Simulation summary

* V<sub>2</sub>WSi<sub>6</sub> (C222): HSE E<sub>f</sub> -0.47 eV per atom
* HfGe<sub>2</sub>BiO<sub>8</sub> (I-4m2): mBEEF (remark: doubtful: it includes the strain energy of another functional's geometry) E<sub>f</sub> -2.11 eV per atom
* Sr<sub>2</sub>TiO<sub>3</sub>F<sub>2</sub> (P4/nmm): BEEF-vdW (remark: doubtful: it includes the strain energy of another functional's geometry) E<sub>f</sub> -3.49 eV per atom
* Sc4AlInN6 (Cmmm): PET-OMat-S+D3(BJ) (machine-learned potential) E<sub>f</sub> -1.54 eV per atom